Computed values

## CeYBr5 in P21/m
HSE06 hybrid DFT results
calculated smallest direct band-gap energy Eg,dir: 1.10 eV

## ScMg2Sb in P4/mmm
r2SCAN meta-GGA results
CIE 1976 lightness: 73
CIELAB a*: -1
b*: 1
chroma C*: 1